First-principles data

Within r²SCAN+rVV10, CdAlBiTe in Pca21 is found to have a G-modulus of 19 GPa and a Young's modulus of 49 GPa.
Within DFT-r2SCAN, O3Pb2 in No. 14 is found to have a G-modulus of 37 GPa and a Young's modulus of 96 GPa.
Sc2Pt in Pnma was studied in DFT-r2SCAN, where its G-modulus equals 29 GPa and its Young's modulus equals 78 GPa.
Within r²SCAN+U+rVV10, Cl6HfV in No. 163 is found to have a G-modulus of 11 GPa and a Young's modulus of 28 GPa.